Calculated properties

When a surface O atom (bonded to 2 Si; 1.8 Å below the surface's top heavy atom; one of 7 alike) of α-quartz SiO2(0001) with 9.7 F per nm² is calculated with HSE06 ΔSCF on r2SCAN+rVV10 geometries (remark: its lab check passed, but had no case like this), the O 1s BE (vs. E_vac, one-point calibration to experiment) is 539.29 eV and the O 1s core-level shift with respect to the substrate line is 0.28 eV.
We ran HSE06 ΔSCF on r2SCAN+rVV10 geometries on a surface O atom (bonded to 3 Al, and to Al of the adsorbate; level with the adsorbate-free surface's top heavy atom; one of 3 alike) beside reacted AlMe3 (split into CH3Al (on O) and 2 × CH3 (on Al)) on bare α-Al2O3 (0001) substrate (0.73 nm⁻² coverage) (remark: its lab check passed, but had no case like this; other products may be lower) and found that its O 1s core ionization energy (relative to the vacuum level of the surface with no adsorbate, calibrated using one experimental peak) is 536.01 eV and its O 1s core-level shift with respect to the substrate line is 0.77 eV.
When a surface O atom (bonded to H and Hf, and to Ga of the adsorbate; accepting an H bond from O; 0.1 Å above the adsorbate-free surface's top heavy atom) beside intact adsorbed GaMe3 on OH-terminated m-HfO2(-111) (terminal OH: 2.3 nm⁻², bridging OH: 2.3 nm⁻²) (0.76 nm⁻² coverage) is calculated with PBEsol ΔSCF on r2SCAN+rVV10 geometries (remark: its lab check passed, but had no case like this), the O 1s core ionization energy (relative to the vacuum level of the surface with no adsorbate, calibrated using one experimental peak) is 536.69 eV and the O 1s core-level shift with respect to the substrate line is 1.34 eV.
We ran r2SCAN ΔSCF on r2SCAN+rVV10 geometries on a surface O atom (bonded to H and Zn, and to Si of the adsorbate; donating an H bond to O; 0.8 Å below the adsorbate-free surface's top heavy atom; one of 2 alike) beside intact adsorbed Si2Cl6 on InGaZnO4 (amorphous, 6.9 surface OH per nm²) (0.86 nm⁻² coverage) (remark: its lab check passed, but had no case like this; one small patch, and a learned potential made the glass; the surface is metastable, as it has a lower form; at best metastable, as a reacted form is lower; a bond of the surface opens) and found that its O 1s core ionization energy (relative to the vacuum level of the surface with no adsorbate, calibrated using one experimental peak) is 536.92 eV, its O 1s core-level shift with respect to the substrate line is 2.37 eV, its O 1s initial-state shift vs. the substrate line is 1.17 eV and its screening component of the substrate-referenced oxygen 1s binding-energy shift is 1.20 eV.
We ran HSE06 ΔSCF on r2SCAN+rVV10 geometries on an O atom (bonded to C and Zr; one of 4 alike) of gaseous tetraethoxozirconium (Zr(OEt)4) (isolated molecule) (remark: its lab check passed, but lacked some of these elements) and found that its O 1s BE (vs. E_vac, one-point calibration to experiment) is 536.49 eV and its O 1s BE shift from O with 2 bonded H neighbors in H2O vapor is -3.41 eV.